DFT results

Q: What does r2SCAN give for Al substituting for Si in Sr3Fe3Si2NbO14 (P321) (1 in 6) (remark: not the ground state)?
A: The lattice constant a is 8.309 Å, the lattice constant c is 5.145 Å, the mean distance from the doped site to its 4 nearest neighbours is 1.763 Å and the change in volume per atom is -0.105 %.